Task: estimate the rev-vdW-DF2 result for SiCl3 adsorbed on Ni/Si-terminated NiSi(010) (axes b < a < c).
Answer: net charge of the adsorbed species by Bader analysis -0.41 e, Δφ on adsorption at 1.16 nm² per adsorbate 0.09 eV and largest harmonic frequency of the adsorbed species 534 cm^-1

Q: What does r2SCAN+rVV10 on r2SCAN geometries give for one impact of a neutral 25 eV Ar atom on initially clean buckled-dimer Si(100)-p(2×2) with 10.2 Cl atoms added per nm² (incident along the normal, aimed at a point 0.1 Å from the highest Si atom, on a line that passes 1.85 Å from Cl 1.0 Å above the top and 0.10 Å from Si at the top, slab at 0 K) (remark: not checked against measurements; one trajectory, not a mean)?
A: The net impact-induced energy change after slab relaxation, counting departed species at rest and taking the unimpacted slab plus free projectile as zero is 1.91 eV.